Calculated properties

initially clean GaAs(110) with 1.5 Cl atoms added per nm², recoil ejection of GaCl from the surface, whole GaCl group kicked along the outward surface normal, 3 Ga–As bonds to the surface, group's Ga atom 1.79 Å below the topmost atom, 1.35 nm² cell, 0 K by r2SCAN molecular dynamics (remark: not checked against measurements) → outward E_kin of GaCl after escape (estimate for 5.022 eV recoil) 0.04 eV, outward E_kin of GaCl after escape (estimate for 5.298 eV recoil) 0.54 eV